Simulation summary

With PBEsol+DMFT, we obtain for Nb substituting for Ta in TaCo2Ga (Fm-3m) (1 in 8) a largest long-lived d-shell local moment in the paramagnetic state of 0.497 μ_B and a largest equal-time local magnetic moment of any d shell of 1.693 μ_B.
Calculations on a substitutional vanadium impurity at the zinc site (site 2 of 2) in 4H-ZnS (site fraction 1/16) with PBEsol+DMFT yield a largest long-lived d-shell local moment in the paramagnetic state of 2.855 μ_B and a largest equal-time local magnetic moment of any d shell of 2.968 μ_B.
Calculations on a substitutional fluorine impurity at the oxygen site (2-fold site) in MgMoO4 (C2/c) (site fraction 1/24) with PBEsol+DMFT yield a largest long-lived d-shell local moment in the paramagnetic state of 0.895 μ_B and a largest equal-time local magnetic moment of any d shell of 1.638 μ_B.
Calculations on Cu3Au-type SnNi3 with PBEsol+DMFT yield a largest long-lived d-shell local moment in the paramagnetic state of 0.092 μ_B, a largest equal-time local magnetic moment of any d shell of 0.986 μ_B and a mass enhancement m*/m of 1.600.